Within transition-state theory on HSE06-D3(BJ)//r2SCAN+rVV10, the reaction O-H* + Ru(EtCp)2 → O-Ru(EtCp)* + EtCpH (Ru(EtCp)2 = bis(ethylcyclopentadienyl)ruthenium) at a full inhibitor layer of (dimethylamino)trimethylsilane (bound by SiMe3(NMe2) + H* → SiC3H9* + C2H7N; 2.5 per nm²) on hydroxylated SiO<sub>2</sub>(101) in the α-cristobalite phase with 4.9 single (Q³) silanol sites per nm² (10 Pa gas pressure, 1.63 nm² cell) (remark: not checked against measurements; a higher saddle may lie on the way; with estimated vibrations) is found to have a Arrhenius activation energy of the reaction from the adsorbed state (250 °C) of 4.07 eV, a log10 of the rate constant of the reaction from the adsorbed state in s⁻¹ (250 °C) of -28.2, a log10 of the reverse rate constant in s⁻¹ (250 °C) of 6.9 and a log10 of the reaction probability per collision (250 °C) of -40.9.